| crystal | space group | system | functional | result | experiment |
|---|---|---|---|---|---|
| CdInAlTe₄ | I4̄ | - | HSE06 hybrid DFT | calculated minimum direct band gap 1.956 eV; orientationally averaged effective hole mass (harmonic average) 0.305 m_e | - |
| LiI | P-3m1 | -0.5% uniaxial strain along [1-100] | rVV10 | calculated minimum direct band gap 3.759 eV | unstrained LiI (Fm-3m): band gap = 5.9 eV |
| YLuV₂Se₈ | I4̄ | +1.5% equibiaxial strain in (001) | r2SCAN meta-GGA | calculated minimum direct band gap 0.328 eV | - |
| In4AlP4As | Imm2 | on the lattice of In4AlP4Sb | HSE06 hybrid DFT | calculated minimum direct band gap 1.205 eV | - |
| RbCa2Cl5 | Immm | at 4.5 GPa | HSE06 hybrid DFT | calculated minimum direct band gap 6.136 eV | - |
| RbK₂NaBr₄ | P2/m | - | HSE12s | calculated minimum direct band gap 5.381 eV | - |
| Cu₂GeS₂Te | Imm2 | -2% strain applied along the [010] axis | r2SCAN meta-GGA | calculated minimum direct band gap 0.553 eV | - |
| ordered Ge₀.₁₂₅Si₀.₈₇₅ | R3m | - | PBE0 | calculated minimum direct band gap 2.683 eV | - |
| GaAl₄BN₆ | Cm | - | LC-ωPBE | calculated minimum direct band gap 10.56 eV | - |
| BaMgO₂ | P4/nmm | - | mBJ | calculated minimum direct band gap 4.256 eV | - |
| Mg₂CdZnSe₄ | R3m | using the Mg₂CdZnS₄ cell parameters | MS0 | calculated minimum direct band gap 2.112 eV | - |
| CdInGaTe₄ | I4̄ | - | TASK | calculated minimum direct band gap 1.975 eV | - |
| BaIn₂P₂ | R3̄m | - | HSE06 hybrid DFT | calculated minimum direct band gap 0.640 eV | - |
| Nb₄Rh₄Ga₂BiSb | I4̄ | - | B3LYP | calculated minimum direct band gap 1.312 eV | - |
| Tl₂PbGeBr₆ | R3 | - | DD-PBE0 | calculated minimum direct band gap 3.305 eV | - |
| Rb₂HOBr | P2₁/m | -1% strain applied along the [001] axis | DSH | calculated minimum direct band gap 7.579 eV | - |